The V$_{Mg}$–N$_{O}$ pair in MgO (charge +1, spin 1, about Cs symmetry, nucleus: O with 1 N at 1.30 Å and 4 Mg at 2.16 to 2.45 Å, 1.3 Å from the atom with the most spin) was studied in HSE06, where its ¹⁷O Fermi contact term equals -17.3 MHz, its electron–nuclear dipolar coupling constant T for ¹⁷O (A∥ = A$_{iso}$ + 2T) equals 16.3 MHz, its ¹⁷O C$_Q$ equals -9.85 MHz, its EFG asymmetry (V$_{xx}$ − V$_{yy}$)/V$_{zz}$ equals 0.13, its Voronoi spin population of the atom equals 0.356 electrons and its atomic s spin population ρ$_s$ (PAW sphere) equals 0.006 electrons.
Within HSE06, the Li$_{i}$–La$_{Hf}$ pair in monoclinic HfO$_2$ (charge +1, spin 1/2, about C1 symmetry, nucleus: O with 3 Hf at 2.03 to 2.13 Å, 2.74 Å from the atom with the most spin) is found to have a ¹⁷O HFC principal value A$_{ii}$ (lowest in magnitude) of -0.10 MHz, a ¹⁷O A-tensor eigenvalue of intermediate magnitude of -0.25 MHz, a largest-magnitude principal value of the ¹⁷O hyperfine tensor of -12.4 MHz and a core-polarization contribution to the ¹⁷O isotropic hyperfine coupling constant of 3.22 MHz.
Within HSE06 on r2SCAN geometries, a Ga atom (bonded to 4 O; 3.28 Å from the defect) at an O vacancy (charge 0; the missing O was bonded to 1 In and 2 Ga; nearest metals Ga at 1.5 Å, In at 1.9 Å, Ga at 2.4 Å, Ga at 3.3 Å and Ga at 3.7 Å) in amorphous In-Ga-Zn oxide (In:Ga:Zn = 2:3:1) (remark: such values missed their lab check; a learned potential made the glass) is found to have a ⁷¹Ga C_Q of 31.0 MHz.
Within HSE06, the F$_{i}$–Al$_{Si}$ pair in 4H-SiC (h configuration on the Si sublattice, M(q = 0) = 0 μ_B, M(q = -1) = 1 μ_B, with the q = 0 state metastable) (remark: one charge is never the lowest (negative U); such values missed their lab check) is found to have a ΔE$_{rel}$ at q = 0, initial geometry q = -1 of 1.96 eV.
the gas-phase abstraction Sc(acac)3 + CH3 → Sc(CH3C(O)CHC(CH2)O)(acac)2 + CH4 (acac: acetylacetonate) was studied in PW6B95-D3(BJ)//ωB97X-D3(BJ) (remark: the same calculation in ωB97M-V missed its lab check on activation energies), where its enthalpy barrier at 298 K with respect to the free reactants on the doublet potential energy surface equals 26.5 kJ mol⁻¹.
Within HSE06 on r2SCAN geometries, an H atom (neighbours In at 1.91 Å (which has 3 O), In at 1.93 Å (5 O); nearest O at 2.67 and 2.69 Å) at an O vacancy with one H 2.5 Å away (charge -1; as H on metal; the missing O was bonded to 4 In; the metals nearest to the vacant site are In at 1.6 Å, In at 1.9 Å, In at 2.4 Å, In at 2.6 Å and Zn at 3.6 Å) in amorphous In-Zn oxide (In:Zn = 2:1) (remark: such values missed their lab check, which had only other elements; a learned potential made the glass; it may ionize in a larger cell; metals trap two of the electrons, and in HSE06 such forms are almost never as stable as charge +1) is found to have a ²H quadrupolar coupling constant (C_Q) of 0.042 MHz and an electric-field-gradient (EFG) asymmetry η of 0.46.
Within r2SCAN, anatase TiO2 (I41/amd) with Hf on 6.25% of the Ti sites (1.8×10²¹ cm⁻³) (periodic array of neutral dopants, at the undoped r2SCAN lattice) (remark: not checked against measurements) is found to have a mean lattice strain Δa/a on cell relaxation of 0.444 %, a (c − c₀)/c₀ expected on cell optimisation of 0.708 %, a strain normal to the c axis if the cell were allowed to relax of 0.312 %, a relative change in lattice parameter per unit dopant concentration of 2.43 Å3 and a calculated ΔE$_g$ from dopant-induced strain only of -0.001 eV.
Within G0W0@ωB97X-D3(BJ)//ωB97X-D3(BJ), gaseous GaMe2(NEt2) (name: (diethylamido)dimethylgallium) is found to have a binding energy of occupied level 1 counted down from the HOMO, degenerate levels counted once of 8.0 eV.
polar orthorhombic Hf$_{0.5}$Zr$_{0.5}$O$_2$ (space group Pca2₁) (-2% biaxial strain relative to the polar phase's (101) plane, lowest-energy orientation for this phase, one Hf$_{16}$Zr$_{16}$O$_{64}$ SQS cell) was studied in PBEsol (remark: not checked against measurements), where its energy relative to the polar o-phase (Pca2_1) film equals 0.0 meV per formula unit.
Within LAK on r2SCAN geometries, a Ga atom (bonded to 4 O; to 5 O without the defect; 3.26 Å from the defect) at interstitial H (charge +1; as a hydroxyl; nearest metals Zn at 2.3 Å, Zn at 2.5 Å, In at 2.6 Å, In at 2.8 Å and In at 2.8 Å) in amorphous In-Ga-Zn oxide (In:Ga:Zn = 3:1:1) (remark: such values missed their lab check; a learned potential made the glass; includes a lasting rearrangement of the glass) is found to have a ⁷¹Ga C_Q of -13.3 MHz.
AlI$_3$* → AlI$_2$* + I* over Al-terminated Al$_3$Ti(110) in the presence of 3.6 CH$_3$CH(CH$_3$)O per nm² (A = 1.4 nm²) was studied in optB88-vdW//rev-vdW-DF2 (remark: the same calculation in rev-vdW-DF2 missed its lab check on clean surfaces' barriers; the saddle has no imaginary mode on a rigid slab; the layer rearranges into a higher form than its reference, and a lower one may exist), where its transition-state energy relative to that on the clean surface, both referenced to the gas phase equals 1.36 eV.
an individual tin atom on otherwise adsorbate-free silicon (100) with rows of buckled dimers forming a p(2×2) structure was studied in transition-state theory on rev-vdW-DF2 with r2SCAN+rVV10's prefactor (remark: the same calculation in r2SCAN+rVV10 missed its lab check on barriers; assumes that the spin changes freely along the path), where its adatom hop rate per path along the easy diffusion direction at 25 °C equals 8900 s⁻¹, its adatom hop rate per path along the easy diffusion direction at 100 °C equals 440000 s⁻¹, its adatom hop rate per path along the easy diffusion direction at 250 °C equals 3.8e+07 s⁻¹ and its adatom hop rate per path along the easy diffusion direction at 400 °C equals 4.4e+08 s⁻¹.
Within PBEsol on HSE06 geometries, O on As's site next to interstitial H in zinc-blende GaAs (F-43m) (charge +1, spin 1/2, about Cs symmetry, nucleus: As with 4 Ga at 2.45 Å, 6.09 Å from the atom with the most spin, mean of 2 alike) (remark: this charge is never the stable one; the sign means little, as η is near 1) is found to have a ⁷⁵As nuclear quadrupole coupling constant of -4.92 MHz.
adsorbed HCO on Me-amd-precovered (3.1 nm⁻²) Ru(0001) (1.59 nm² cell, Me-amd: N,N'-dimethylacetamidinate) was studied in optB88-vdW//rev-vdW-DF2 (remark: the same calculation in rev-vdW-DF2 missed its lab check on clean surfaces; an adsorbed state may be short-lived; the clean surface's cell may differ in width), where its ΔE$_{ads}$ relative to the clean surface (positive = weaker adsorption) equals 0.23 eV.
Within detailed balance with unit sticking on RPBE//rev-vdW-DF2, HfBr$_4$ adsorbed on the Hf/N-terminated HfN(100) surface (remark: the same calculation in rev-vdW-DF2 missed its lab check on binding energies) is found to have a log10 k$_{des}$(200 °C) in s⁻¹ of -8.8, a log10 k$_{des}$(300 °C) in s⁻¹ of -4.2 and a log10 k$_{des}$(400 °C) in s⁻¹ of -0.9.
Within HSE06 on r2SCAN geometries, an O atom (bonded to 3 In and 1 Zn; 3.85 Å from the defect) at interstitial H (charge -1; as H on metal; nearest metals Zn at 1.6 Å, In at 2.0 Å, In at 2.7 Å, Zn at 2.7 Å and Zn at 2.8 Å) in amorphous In-Zn oxide (In:Zn = 1:1) (remark: such values missed their lab check; a learned potential made the glass; usually not the lowest form at this charge; includes a lasting rearrangement of the glass) is found to have a ¹⁷O quadrupole coupling constant (C_Q) of -2.48 MHz.
the reaction Ni(CH2CHCH2)(Cp)* → Ni(CH2CHCH)(Cp)* + H* on Si-terminated NiSi2(111) precovered with 15.6 Ni per nm² (1.15 nm² cell) was studied in harmonic transition-state theory on rev-vdW-DF2 (remark: this method missed its lab check on clean surfaces' barriers; may be too fast, as any rise to the separated fragments isn't counted), where its log10 of the rate constant of the forward reaction in s⁻¹ at 200 °C equals 2.6, its log10 of the rate constant of the forward reaction in s⁻¹ at 300 °C equals 4.4, its log10 of the rate constant of the forward reaction in s⁻¹ at 400 °C equals 5.6 and its log10 of the reaction probability per incident gas molecule at 300 °C equals 0.0.
Within DD-r2SCAN, Si on In's site next to Zn on Ga's site in CuAu-I ordered InGaAs2 (P-4m2) (an ordered alloy, in its lowest form at each charge) (remark: not checked against measurements) is found to have an Ω$_{rel}$ at q = 0 of -15.7 Å3, a slope of the defect formation energy versus biaxial strain in the (001) plane (tensile positive) for charge state 0 of 44 meV/% and a slope of the formation energy with tensile strain under uniaxial stress along [100] of the tetragonal cell, charge 0 of 22 meV/%.
Within DD-PBE0 on HSE06 geometries, the Cr$_{Ge}$ defect in Ge (at the measured lattice, charge -1, spin 3/2, about C3v symmetry, nucleus: Ge with 4 Ge at 2.43 to 2.46 Å, 3.96 Å from the atom with the most spin, mean of 3 alike) (remark: may be spin-contaminated; sensitive to the k-mesh) is found to have a Voronoi spin population of the atom of 0.000 electrons.
Within HSE06-D3(BJ)//r2SCAN+rVV10, the reaction CH3* + H* → CH4(g) (recombinative desorption) at two top atoms that face each other across a trough (Ge-CH3 and Ge-H) on H-terminated Si(110) except at the reaction site (surface supercell of 1.25 nm²) (remark: r2SCAN+rVV10 missed its lab check on barriers; a state with two lone dangling bonds may have a lower, spin-polarized form) is found to have an activation energy relative to the initial point of the path of 2.48 eV and a reverse barrier height with respect to the products in their adsorbed state of 1.21 eV.
The band of the Ga-O stretch of O bonded to Ga, In and Zn (mixed with the Zn-O stretch of O bonded to two Ga and two Zn; one mode per cell) at the reacting site before the step O-H* + O-ZnEt* → (O)2Zn* + C2H6 (earlier: ZnEt2 binds at O-H and loses Et as C2H6) on amorphous InGaZnO$_4$ with a surface OH density of 6.9 nm⁻² (simulation cell of 1.2 nm²) was studied in PBEsol (remark: not checked against measurements; one small patch, and a learned potential made the glass; less sure, as it couples to atoms that were held; rough, from few k-points), where its infrared intensity per cell, sum of the two in-plane polarizations equals 510 km/mol.
The Mn$_{Ga}$–F$_{N}$ pair in GaN (charge +2, spin 2, about Cs symmetry, nucleus: Mn with 3 N at 1.90 to 1.92 Å and 1 F at 2.29 Å, part of the defect and with the most spin) was studied in DD-PBE0 on HSE06 geometries (remark: transition-metal guests' couplings missed their lab check; the orbital term is left out, and may be large), where its A$_{iso}$(⁵⁵Mn) equals 2.84 MHz and its uniaxial hyperfine parameter b of manganese-55 (defined by A∥ = a + 2b) equals 21.2 MHz.
Within r2SCAN + transition-state theory, hydrogen interstitial in a-SnO$_2$ (structure 1, 156 atoms per cell) (remark: a learned potential made the glass; the activation energy is too high, to judge by measurements on In-Ga-Zn oxides) is found to have an E$_a$ of defect diffusion in charge state +1, 100–400 °C of 1.18 eV and a log10 of the diffusion pre-exponential factor D$_0$ in cm²/s, charge state +1, 100 to 400 °C of -1.7.
The reaction O-H* + O-SiH2Me* → (O)2SiHMe* + H2 (later ligand exchange; following O-H* + SiH3Me → O-SiH2Me* + H2; the grafted Si is bonded to one O of the surface) on a-SiO$_2$ with 4.1 OH/nm² (surface supercell of 1.45 nm²) was studied in transition-state theory on r2SCAN+rVV10 (remark: this method missed its lab check on barriers; one patch of a glass that a learned potential made), where its log10(k/s⁻¹) at 100 °C equals -3.6, its log10(k/s⁻¹) at 200 °C equals -0.4, its log10(k/s⁻¹) at 300 °C equals 1.7 and its log10(k/s⁻¹) at 400 °C equals 3.2.